{"formula": "Fe₅Ir", "sg": "Cmmm", "xc": "PBEsol", "Drude plasma energy ħω_p in the majority-spin channel [eV]": 4.2, "density of states at the Fermi energy in the majority spin channel [per eV per atom]": 0.64, "majority-spin electron–phonon coupling constant λ": 0.28, "majority-spin transport electron-phonon coupling constant": 0.31, "minority-spin plasma energy [eV]": 3.6, "minority-spin DOS at EF [per eV per atom]": 0.35}
{"formula": "W₃Mo", "sg": "P2/m", "xc": "PBEsol + SOC", "unscreened plasma energy ħω_pl [eV]": 7.2, "RMS Fermi speed [×10⁶ m/s]": 0.84, "logarithmic moment ωln of the Eliashberg function [meV]": 20, "root-mean-square phonon energy ħω_2 weighted by electron–phonon coupling [meV]": 22, "λ⟨(ħω)²⟩ [meV²]": 140, "energy below which phonons contribute 50% of the EPC constant λ [meV]": 20}
{"formula": "HoZn₂", "sg": "Imma", "xc": "r2SCAN", "ħω_p,a [eV]": 4.9, "b-axis plasma energy [eV]": 4.1, "ħω_p,c [eV]": 3.8}
{"formula": "Sr₂Pb₃", "sg": "P4/mbm", "xc": "r2SCAN", "unscreened plasma energy ħω_pl [eV]": 3.9, "RMS Fermi speed [×10⁶ m/s]": 0.64, "N(EF) for both spins [per eV per atom]": 0.49, "electron-phonon interaction constant λel-ph": 0.78, "transport electron-phonon coupling constant": 0.81, "phonon energy ħω where cumulative λtr(ω) reaches λtr/2 [meV]": 4.8}